DFT results

platinum(II) sulfide (PtS) in P4$_2$/mmc, -1.5% uniaxial deformation along [100], cell otherwise fixed
functional: r2SCAN meta-GGA
calculated VBM–CBM gap: 0.8 eV
measured: unstrained PtS (P42/mmc): optical gap = 0.8 eV (298 K)

PdAl in P213
functional: HSE12s
calculated VBM–CBM gap: 0.0 eV

yttrium dicarbide (YC$_2$) in Fmmm
functional: DFT (PBEsol)
calculated VBM–CBM gap: 0.0 eV
measured: YC2 (CaC2 type (C11a), body-centred tetragonal, I4/mmm): band gap = 0 eV (a metal, no gap)

zinc-blende BeS in F-43m, +1% biaxial strain in the (111) plane
functional: r2SCAN+D3(BJ)
calculated VBM–CBM gap: 3.5 eV
measured: unstrained BeS (F-43m): band gap = 5.5 eV